Simulation summary

TaNb$_5$N$_6$ (tantalum niobium nitride) (space group R32), at 3 GPa | DFT-PBE | (V − V$_0$)/V$_0$ -0.927 %